[r²SCAN+rVV10] cubic YPtSb(110) on tetragonal MnF2(100): work of separation = 0.98 J/m^2, minimum atom–atom distance between film and substrate = 2.26 Å, potential step due to the interface dipole = -1.20 eV
[r²SCAN+rVV10] F-43m CdS(110) on P-4m2 AlInAs2(100) [zincblende (110)], fit 3: work of separation = 0.70 J/m^2, d_min across the interface = 2.28 Å, interface dipole barrier = 0.00 eV
[r²SCAN+rVV10] Ag(111) on Si3N4(0001) (α-silicon nitride structure) (remark: this method failed its lab check): work of separation = 0.97 J/m^2, work of adhesion (capped at twice the metal surface energy) = 0.97 J/m^2, contact angle = 103 degrees
[r²SCAN+rVV10] F-43m NiMnSb(111) on Fm-3m PaN(111): work of separation = 2.94 J/m^2, minimum atom–atom distance between film and substrate = 2.42 Å, work function of NiMnSb minus that of PaN = 0.87 eV
[r²SCAN+rVV10] tetragonal Bi2O2Se(101) on cubic Na2Se(110): work of separation = 0.53 J/m^2, minimum atom–atom distance between film and substrate = 2.22 Å, potential step due to the interface dipole = -0.74 eV
[r²SCAN+rVV10] cubic AcH2(111) on hexagonal CaAgAs(10-10) (remark: this method failed a lab check: work of separation): work of separation = 1.96 J/m^2
[r²SCAN+rVV10] orthorhombic Cu3Al(100) on tetragonal MoSi2(110): work of separation = 3.45 J/m^2, minimum atom–atom distance between film and substrate = 2.51 Å, work function of Cu3Al minus that of MoSi2 = 0.74 eV
[r²SCAN+rVV10] monoclinic Ta2Se3(10-1) on cubic Ta(100): work of separation = 2.08 J/m^2, minimum atom–atom distance between film and substrate = 2.57 Å, work function of Ta2Se3 minus that of Ta = 0.63 eV
[r²SCAN+rVV10] In(101) bonded to IrO2(101) (remark: this method failed its lab check): work of separation = 2.11 J/m^2, work of adhesion (capped at twice the metal surface energy) = 1.03 J/m^2, contact angle = 0 degrees
[r²SCAN+rVV10] Ce(111) on TiSi-ended Ti5Si3(10−11) (Mn5Si3 structure): work of separation = 2.96 J/m^2, work of adhesion (capped at twice the metal surface energy) = 2.87 J/m^2, contact angle = 0 degrees, interfacial distance = 1.67 Å
[r²SCAN+rVV10] cubic PbTe(100) on cubic Ge(100): work of separation = 0.86 J/m^2, d_min across the interface = 2.67 Å, interface dipole barrier = -0.67 eV
[r²SCAN+rVV10] tetragonal Pd4S(001) on HfO2(010) (Pbca) (remark: this method failed a lab check: work of separation): work of separation = 1.67 J/m^2